DFT results

We ran r2SCAN+D4 on C4F12P2 (P-1) (at 1 GPa) and found that its calculated bandgap is 4.19 eV.
When ordered In0.5Al0.5P0.75As0.25 (R3m) (-1% uniaxial strain along [0001]) is calculated with DFT-HSE06, the calculated bandgap is 1.67 eV.
When GeSbTe3 (P21/m) is calculated with HSE12+SOC, the calculated bandgap is 0.00 eV.
We ran DFT-HSE06 on CsLuSTe (R3m) and found that its calculated bandgap is 1.85 eV.
We ran r2SCANh on Zn2Hg5S7 (I-4m2) and found that its calculated bandgap is 0.89 eV.
We ran DFT-HSE06 on L12 MnNi3 (Pm-3m) (+0.8% biaxial strain in the (001) plane) and found that its calculated bandgap is 0.00 eV. Measurements on unstrained MnNi3 (ordered fcc, Pm-3m) find a band gap of 0 eV (metallic, no gap).
We ran DFT-HSE06 on ordered Ge0.1Sn0.9 (R3m) and found that its calculated bandgap is 0.00 eV.
When SnTaV2 (Cmcm) (on the lattice of Ti2TaSn) is calculated with DFT-HSE06, the calculated bandgap is 0.00 eV.
We ran HSE06+D3(BJ) on Zr2HfSe3Te3 (P31m) (remark: doubtful) and found that its calculated bandgap is 0.21 eV.
We ran DFT-HSE06 on NbAlMg4O8 (F-43m) and found that its calculated bandgap is 5.34 eV.
When In3KBr4 (Cmmm) is calculated with DFT (LDA), the calculated bandgap is 1.30 eV.
When ordered In0.25Al0.25Ga0.5As0.5Sb0.5 (Pm) is calculated with DFT-HSE06, the calculated bandgap is 0.66 eV.
When Ga2AlP2Bi (I-4m2) is calculated with r2SCAN0, the calculated bandgap is 1.39 eV.
We ran HSEsol on ordered EuCo2As0.5P1.5 (Amm2) and found that its calculated bandgap is 0.00 eV.
When ordered InSb0.75P0.25 (Cm) (+2% uniaxial strain along [001]) is calculated with optB86b-vdW, the calculated bandgap is 0.00 eV.
When ordered In0.75Ga0.25Sb (Amm2) is calculated with DFT-HSE06, the calculated bandgap is 0.17 eV.
When Ga2Lu2La (I4/mmm) is calculated with DFT-HSE06, the calculated bandgap is 0.00 eV.
When MgHgO2 (R-3m) (at 12 GPa) is calculated with DFT-HSE06, the calculated bandgap is 2.90 eV.
When ZnVZr2 (P4/mmm) (on the lattice of Ti2VZn) is calculated with TM, the calculated bandgap is 0.00 eV.
We ran DFT-HSE06 on Ga2SSe2 (Imm2) and found that its calculated bandgap is 2.43 eV.
When Mg4S2SeTe (Amm2) is calculated with r2SCAN0, the calculated bandgap is 3.53 eV.
When In4CuNi (P4/mmm) (on the lattice of NiAgIn4) is calculated with DFT (LDA), the calculated bandgap is 0.00 eV.
We ran LAK on PbSiP2 (I-42d) and found that its calculated bandgap is 0.34 eV.
When KBi2NbO6 (C2/m) is calculated with PBE0, the calculated bandgap is 4.85 eV.